| formula | space group | system | theory | remark | result |
|---|---|---|---|---|---|
| α-cristobalite SiO2(101) with 2.4 OSiMe3 and 2.4 OH per nm² | - | surface Si atom (bonded to O and 2 C, and to O of the adsorbate; 1.3 Å below the adsorbate-free surface's top heavy atom) beside reacted H2O2 (split into CH4O (with CH3 from the slab, with no bond to the surface) and OH (on Si)), coverage 0.61 per nm² | r2SCAN ΔSCF on r2SCAN+rVV10 geometries | its lab check passed, but had no case like this; one of several forms of this termination; other products may be lower | BE(Si 2p3/2) relative to E_vac of the surface prior to adsorption (single-line experimental calibration) 105.91 eV; Si 2p3/2 binding energy shift relative to the substrate peak -1.93 eV; Si 2p3/2 core-level shift excluding final-state screening, relative to the same line of the substrate -1.83 eV; Si 2p3/2 XPS shift due to final-state effects, measured from the substrate's own peak -0.10 eV |
| neutral Ga atom interacting with a neutral Y atom in vacuum | - | zero of energy at infinitely separated atoms, lowest electronic state obtained | scalar-relativistic PBE0 | not checked against measurements | V(r = 0.7 Å) 586.5 eV; V(r = 0.8 Å) 345.3 eV; V(r = 0.9 Å) 215.5 eV; V(r = 1 Å) 139.5 eV; V(r = 1.1 Å) 91.91 eV; V(r = 1.2 Å) 60.97 eV |
| neutral Fe atom interacting with a neutral Y atom in vacuum | - | lowest-energy electronic state found | scalar-relativistic r2SCAN | - | HOMO level at 0.6 Å separation -2.98 eV; HOMO level at 0.7 Å separation -2.87 eV; HOMO level at 0.8 Å separation -2.97 eV; HOMO level at 0.9 Å separation -2.95 eV; HOMO level at 1 Å separation -2.91 eV; HOMO level at 1.1 Å separation -2.89 eV |
| diamond cubic Si | Fd-3m | Se on Si's site next to interstitial H, charge +1, atom: Se with 4 Si at 2.44 to 3.15 Å, part of the defect | HSE06 ΔSCF on r2SCAN geometries | such values missed their lab check, which had only other elements; one k-point can split like atoms by about 0.3 eV; less sure, as charge may have moved towards the hole | Se 3d core-level binding energy shift relative to substitutional Se on the Si site in charge state 0 0.58 eV |
| decomposition of adsorbed SiH2CH3 to adsorbed CH3 and adsorbed SiH2 on the Cu(111) surface | - | - | optB88-vdW//rev-vdW-DF2 | the same calculation in rev-vdW-DF2 missed its lab check | reaction barrier measured from the adsorbed reactant 1.35 eV |
| gaseous MoCl4(NH2)⁺ | - | cation of: amidotetrachloromolybdenum | ωB97M-V//ωB97X-D3(BJ) | - | multiplicity of the most stable spin state 1 |
| extra Ga atom in hydrogenated amorphous silicon carbide (SiC:H) with 42% H | - | q = +1, E_F = E_g/2 above the VBM, average of the lowest-energy sites of all cells | PBEsol on r2SCAN geometries | not checked against measurements; the glass is a bond-switching model | solution energy referenced to bulk Ga 1.95 eV; solution energy referenced to the isolated Ga atom -1.12 eV |
| (0001) face of 4H-SiC with one hydrogen atom bonded to every surface silicon atom | - | etch step (*C)3SiH + Br(g) → (*C)3Si• + HBr(g) (Br• taking H), 0.98 nm² supercell | rev-vdW-DF2//r2SCAN+rVV10 | r2SCAN+rVV10 missed its lab check on barriers; no saddle was found; on the hexagonally stacked one of this polytype's two terraces; semilocal DFT tends to lower or remove radicals' barriers | ΔE‡ relative to the adsorbed reactants 0.57 eV |
| CH2C(O)CHC(CH2)O on the Si-terminated PtSi(011) surface (axes b < a < c) | - | - | r2SCAN+rVV10//rev-vdW-DF2 | the same calculation in rev-vdW-DF2 missed its lab check | formation energy E_f with respect to gaseous CH4, H2O and H2 4.05 eV |
| MgO | - | sulfur at the oxygen position | DD-RSH-CAM | the host's gap may be too wide | (+4/+3) defect level above the top of the valence band 0.53 eV; (+4/+3) defect level below the bottom of the conduction band 8.00 eV; (+3/+1) defect level above the top of the valence band 1.39 eV; (+3/+1) defect level below the bottom of the conduction band 7.13 eV; (+1/0) defect level above the top of the valence band 1.73 eV; (+1/0) defect level below the bottom of the conduction band 6.80 eV |
| cubic CoSi2 | Fm-3m, cubic | - | r2SCAN | - | DOS_bulk(E_F) 0.320 states/(eV atom) |
| reduced-density amorphous InGaZnO4 (ρ = 5.24 g cm⁻³) | - | In atom (bonded to 5 O; 3.85 Å from the defect) at an O vacancy holding one H (charge +1; as H on metal; the missing O was bonded to 1 Ga and 2 Zn; nearest metals Ga at 1.6 Å, Zn at 2.0 Å, Zn at 2.1 Å, Zn at 3.4 Å and Ga at 3.6 Å) | LAK on r2SCAN geometries | such values missed their lab check, which had only other elements; a learned potential made the glass | nuclear quadrupole interaction constant C_Q(¹¹⁵In) 197 MHz |
| amorphous HfO2 between TiN(001) electrodes with 5.2 more O per nm² | - | N atom (bonded to 5 Ti at 2.06 to 2.10 Å; 3.0 Å from the defect's centre; 4.3 Å into the electrode from the electrode's outer plane) at an N vacancy (4.3 Å into the electrode from the electrode's outer plane) in a stack | LAK ΔSCF on r2SCAN geometries | atoms' shifts narrowly missed their lab check; one small model of the interface; the stack has a lower, rebuilt form; includes a wider rearrangement of the stack | ΔE_B(N 1s) relative to the same atom in the defect-free system -0.69 eV |
| the aqueous reaction Si(OCH2CH3)4 + H2O → CH3CH2OH + Si(OH)(OCH2CH3)3 | - | undissociated molecules at 1 mol/L in pure water, no explicit solvent | LC-ωPBE-D3(BJ)/SMD//B3LYP-D4 | checked against only a few measurements | ΔG of reaction (25 °C) -14.1 kJ/mol |
| gaseous InH2(OH2)⁻ | - | singlet, in loosely held pieces, anion of: aquadihydridoindium | ωB97X-D3(BJ) | - | zero-point vibrational energy (ZPVE) 0.888 eV; lowest harmonic vibrational wavenumber 79 cm^-1; highest normal-mode frequency (harmonic) 3706 cm^-1 |
| reaction Ti(N(CH3)2)2* → Ti(CH3NCH2)(N(CH3)2)* + H* on Si/Ti-terminated C54-TiSi2(131) (axes a < b < c) | - | - | RPBE//rev-vdW-DF2 | - | reaction barrier measured from the adsorbed reactant 0.66 eV |